Simulation summary

According to rev-vdW-DF2, an atomically thin sheet of WS₂ has a theoretical smallest direct gap of 1.891 eV.